Simulation summary

| Compound | Theory | Remark | W-O distance in the transition state (breaking bond) [Å] | Magnitude of the transition state's imaginary frequency (rigid slab) [cm-1] | Net Bader charge on the adsorbate in the transition state [e] | Zero-point correction to the forward barrier [eV] |
|---|---|---|---|---|---|---|
| WO2F2* → WOF2* + O* on the Si-terminated tetragonal WSi2(112) surface | rev-vdW-DF2 | - | 2.92 | 36 | -2.46 | -0.02 |
| WO(OH)Cl2* fragmentation step giving WOCl2* + OH* on an W(110) slab | rev-vdW-DF2 | further bonds break past the saddle | 2.48 | 132 | -1.65 | 0.01 |